{"formula": "Ag3AsS3", "sg": "R3c", "xc": "DFT (r2SCAN)", "powder d [pm/V]": 14.5, "largest d with pump and harmonic polarised alike [pm/V]": 20.2, "Miller ratio [pm/V]": 0.053}
{"formula": "InPSe3S", "sg": "P1, No. 1", "xc": "DFT (r2SCAN)", "powder d [pm/V]": 48.6, "largest d with pump and harmonic polarised alike [pm/V]": 84.0, "Miller ratio [pm/V]": 0.324}
{"formula": "Ag3PS4", "sg": "Pmn21", "xc": "DFT (r2SCAN)", "powder d [pm/V]": 8.79, "largest d with pump and harmonic polarised alike [pm/V]": 17.2, "Miller ratio [pm/V]": 0.055}
{"formula": "MgHgS2", "sg": "P-4m2, No. 115", "xc": "DFT (r2SCAN)", "powder d [pm/V]": 15.3, "largest d with pump and harmonic polarised alike [pm/V]": 20.9, "Miller ratio [pm/V]": 0.153}
{"formula": "Zr2NiRuSb2", "sg": "I-42d, No. 122", "xc": "DFT (r2SCAN)", "powder d [pm/V]": 34.9, "largest d with pump and harmonic polarised alike [pm/V]": 47.7, "Miller ratio [pm/V]": 0.008}
{"formula": "Ca2ZnP2", "sg": "Cmc21, No. 36", "xc": "DFT (r2SCAN)", "powder d [pm/V]": 7.13, "largest d with pump and harmonic polarised alike [pm/V]": 13.3, "Miller ratio [pm/V]": 0.018}
{"formula": "orthorhombic lithium hexafluoroaluminate", "xc": "DFT (r2SCAN)", "powder d [pm/V]": 0.01, "largest d with pump and harmonic polarised alike [pm/V]": 0.02, "Miller ratio [pm/V]": 0.012}
{"formula": "LiInRh4O8", "sg": "F-43m, No. 216", "xc": "DFT (r2SCAN)", "powder d [pm/V]": 14.4, "largest d with pump and harmonic polarised alike [pm/V]": 19.6, "refractive index": 2.694, "Miller ratio [pm/V]": 0.059}
{"formula": "Ba2InSbS5", "sg": "Cmc21, No. 36", "xc": "DFT (r2SCAN)", "powder d [pm/V]": 4.88, "largest d with pump and harmonic polarised alike [pm/V]": 7.13, "Miller ratio [pm/V]": 0.030}
{"formula": "SnP3O9", "sg": "P312, No. 149", "xc": "DFT (r2SCAN)", "powder d [pm/V]": 0.13, "largest d with pump and harmonic polarised alike [pm/V]": 0.19, "Miller ratio [pm/V]": 0.048}
{"formula": "CaZnO2", "sg": "P3121, No. 152", "xc": "DFT (r2SCAN)", "powder d [pm/V]": 1.46, "largest d with pump and harmonic polarised alike [pm/V]": 2.11, "Miller ratio [pm/V]": 0.080}
{"formula": "CsB3O5", "sg": "P212121", "xc": "DFT (r2SCAN)", "powder d [pm/V]": 0.97, "largest d with pump and harmonic polarised alike [pm/V]": 1.33, "Miller ratio [pm/V]": 0.326}
{"formula": "MgMo2O7 (magnesium dimolybdate)", "sg": "P21, No. 4", "xc": "DFT (r2SCAN)", "powder d [pm/V]": 0.94, "largest d with pump and harmonic polarised alike [pm/V]": 1.66, "Miller ratio [pm/V]": 0.120}
{"formula": "GeO2 (germanium dioxide)", "sg": "C2, No. 5", "xc": "DFT (r2SCAN)", "powder d [pm/V]": 1.16, "largest d with pump and harmonic polarised alike [pm/V]": 1.80, "Miller ratio [pm/V]": 0.279}
{"formula": "LaAgNb2O7", "sg": "I-4m2", "xc": "DFT (r2SCAN)", "powder d [pm/V]": 2.19, "largest d with pump and harmonic polarised alike [pm/V]": 2.99, "Miller ratio [pm/V]": 0.042}
{"formula": "SrCaMgBi2", "sg": "Cmc21, No. 36", "xc": "DFT (r2SCAN)", "powder d [pm/V]": 25.9, "largest d with pump and harmonic polarised alike [pm/V]": 41.5, "Miller ratio [pm/V]": 0.029}
{"formula": "InGaS3", "sg": "Cmc21, No. 36", "xc": "DFT (r2SCAN)", "powder d [pm/V]": 5.32, "largest d with pump and harmonic polarised alike [pm/V]": 6.46, "Miller ratio [pm/V]": 0.044}
{"formula": "Cd2SnSiP4", "sg": "I-4", "xc": "DFT (r2SCAN)", "powder d [pm/V]": 82.0, "largest d with pump and harmonic polarised alike [pm/V]": 112, "Miller ratio [pm/V]": 0.109}
{"formula": "Na2MgGeO4", "sg": "Pc, No. 7", "xc": "DFT (r2SCAN)", "powder d [pm/V]": 0.28, "largest d with pump and harmonic polarised alike [pm/V]": 0.48, "Miller ratio [pm/V]": 0.070}
{"formula": "BaSeS2", "sg": "P-421m, No. 113", "xc": "DFT (r2SCAN)", "powder d [pm/V]": 1.42, "largest d with pump and harmonic polarised alike [pm/V]": 1.94, "Miller ratio [pm/V]": 0.010}
{"formula": "SrV2O6 (strontium metavanadate)", "sg": "C222, No. 21", "xc": "DFT (r2SCAN)", "powder d [pm/V]": 0.70, "largest d with pump and harmonic polarised alike [pm/V]": 0.96, "Miller ratio [pm/V]": 0.038}
{"formula": "InNbB2O6", "sg": "Pmn21", "xc": "DFT (r2SCAN)", "powder d [pm/V]": 3.53, "largest d with pump and harmonic polarised alike [pm/V]": 6.27, "Miller ratio [pm/V]": 0.137}
{"formula": "YNbRh2Sb2", "sg": "Pmn21, No. 31", "xc": "DFT (r2SCAN)", "powder d [pm/V]": 25.4, "largest d with pump and harmonic polarised alike [pm/V]": 49.9, "Miller ratio [pm/V]": 0.007}
{"formula": "CaBi4S7", "sg": "Cm, No. 8", "xc": "DFT (r2SCAN)", "powder d [pm/V]": 46.8, "largest d with pump and harmonic polarised alike [pm/V]": 76.3, "Miller ratio [pm/V]": 0.062}
{"formula": "MgGa2Te2Se2", "sg": "C2, No. 5", "xc": "DFT (r2SCAN)", "powder d [pm/V]": 37.5, "largest d with pump and harmonic polarised alike [pm/V]": 55.7, "Miller ratio [pm/V]": 0.186}
{"formula": "KLiBeF4", "sg": "P63, No. 173", "xc": "DFT (r2SCAN)", "powder d [pm/V]": 0.10, "largest d with pump and harmonic polarised alike [pm/V]": 0.17, "Miller ratio [pm/V]": 0.206}
{"formula": "InTe (indium monotelluride)", "sg": "P-6m2, No. 187", "xc": "DFT (r2SCAN)", "powder d [pm/V]": 44.9, "largest d with pump and harmonic polarised alike [pm/V]": 65.0, "Miller ratio [pm/V]": 0.104}
{"formula": "AuAsO4", "sg": "I-4, No. 82", "xc": "DFT (r2SCAN)", "powder d [pm/V]": 17.5, "largest d with pump and harmonic polarised alike [pm/V]": 23.9, "Miller ratio [pm/V]": 0.367}
{"formula": "Ba2Ca2SbAsO", "sg": "I4mm, No. 107", "xc": "DFT (r2SCAN)", "powder d [pm/V]": 14.1, "largest d with pump and harmonic polarised alike [pm/V]": 16.5, "Miller ratio [pm/V]": 0.045}
{"formula": "BaNb2F12", "sg": "P1", "xc": "DFT (r2SCAN)", "powder d [pm/V]": 0.28, "largest d with pump and harmonic polarised alike [pm/V]": 0.52, "Miller ratio [pm/V]": 0.163}
{"formula": "BaCaTi2N4", "sg": "P4mm", "xc": "DFT (r2SCAN)", "powder d [pm/V]": 18.0, "largest d with pump and harmonic polarised alike [pm/V]": 22.9, "Miller ratio [pm/V]": 0.062}
{"formula": "Sb3AsS6", "sg": "Cmc21", "xc": "DFT (r2SCAN)", "powder d [pm/V]": 35.5, "largest d with pump and harmonic polarised alike [pm/V]": 44.5, "Miller ratio [pm/V]": 0.091}